Calculated properties

With PBEsol on HSE06 geometries, we obtain for a Si-for-N substitution (Si(N)) in wurtzite aluminum nitride [No. 186] (charge +1, spin 1, about Cs symmetry, nucleus: Al with 4 N at 1.86 to 2.27 Å and 1 Si at 2.41 Å, 2.41 Å from the atom with the most spin) (remark: the isotropic part lacks core polarization) an a_iso(²⁷Al) of -0.63 MHz and a ²⁷Al anisotropic hyperfine constant b (A∥ = a + 2b) of 6.25 MHz.